Simulation summary

Formula & Symmetry & Theory & Remark & ΔE_mix vs. Fd-3m C and Fd-3m Ge [meV/atom] \\
\hline
GeC3 & P-4m2, No. 115 & MACE-MPA-0 (machine-learned potential) & doubtful: the cell and its end members may not have kept one structure & 708.3 \\
Ge5C3 & P-43m, No. 215 & DFT (PBEsol) & doubtful: it includes the strain energy of another functional's geometry & 646.6 \\